formula, space group, functional, result
Ba2PdGe6, P-3m1, r²SCAN, Ba 5d partial density of states at the Fermi level per eV per Ba atom 0.13; Pd 4d partial density of states at the Fermi level per eV per Pd atom 0.14; Ge 4s partial density of states at the Fermi level per eV per Ge atom 0.034; Ge 4p partial density of states at the Fermi level per eV per Ge atom 0.27
InRh3, "I4/mmm, #139", r²SCAN, Rh 4d partial density of states at the Fermi level per eV per Rh atom 0.97; In 5s partial density of states at the Fermi level per eV per In atom 0.052; In 5p partial density of states at the Fermi level per eV per In atom 0.11
InMgTe2, "R-3m, #166", r2SCAN+rVV10, In 5s partial density of states at the Fermi level per eV per In atom 0.38; In 5p partial density of states at the Fermi level per eV per In atom 0.043; Te 5s partial density of states at the Fermi level per eV per Te atom 0.007; Te 5p partial density of states at the Fermi level per eV per Te atom 0.23
VTiS2, "Pmma, #51", r²SCAN, Ti 3d partial density of states at the Fermi level per eV per Ti atom 1.01; V 3d partial density of states at the Fermi level per eV per V atom 0.24; S 3p partial density of states at the Fermi level per eV per S atom 0.057
RuBaN3, "Cmcm, #63", r²SCAN, Ba 5d partial density of states at the Fermi level per eV per Ba atom 0.14; Ru 4d partial density of states at the Fermi level per eV per Ru atom 0.62; N 2p partial density of states at the Fermi level per eV per N atom 0.21
CrP4, "C2/c, #15", r²SCAN, Cr 3d partial density of states at the Fermi level per eV per Cr atom 0.56; P 3p partial density of states at the Fermi level per eV per P atom 0.073
Mg3Sc2Y3, "Immm, #71", r²SCAN, Y 4d partial density of states at the Fermi level per eV per Y atom 1.48; Sc 3d partial density of states at the Fermi level per eV per Sc atom 1.26
AuBa2TeSe5, "Cmc21, #36", r2SCAN+rVV10, Ba 5d partial density of states at the Fermi level per eV per Ba atom 0.034; Au 5d partial density of states at the Fermi level per eV per Au atom 0.37; Te 5s partial density of states at the Fermi level per eV per Te atom 0.002; Te 5p partial density of states at the Fermi level per eV per Te atom 0.009; Se 4p partial density of states at the Fermi level per eV per Se atom 0.25
Rh2HfCa, "P4/mmm, #123", r²SCAN, Ca 3d partial density of states at the Fermi level per eV per Ca atom 0.18; Hf 5d partial density of states at the Fermi level per eV per Hf atom 0.28; Rh 4d partial density of states at the Fermi level per eV per Rh atom 0.29
DyNi2B2, C2/c, r²SCAN, Dy 5d partial density of states at the Fermi level per eV per Dy atom 0.54; Ni 3d partial density of states at the Fermi level per eV per Ni atom 0.45; B 2p partial density of states at the Fermi level per eV per B atom 0.29
ZnCu4Y2Si3, "P-4m2, #115", r²SCAN, Y 4d partial density of states at the Fermi level per eV per Y atom 0.57; Cu 3d partial density of states at the Fermi level per eV per Cu atom 0.10; Zn 3d partial density of states at the Fermi level per eV per Zn atom 0.010; Si 3p partial density of states at the Fermi level per eV per Si atom 0.29
In3Pd2RhY3, "P-62m, #189", r²SCAN, Y 4d partial density of states at the Fermi level per eV per Y atom 1.09; Rh 4d partial density of states at the Fermi level per eV per Rh atom 0.60; Pd 4d partial density of states at the Fermi level per eV per Pd atom 0.16; In 5s partial density of states at the Fermi level per eV per In atom 0.027; In 5p partial density of states at the Fermi level per eV per In atom 0.76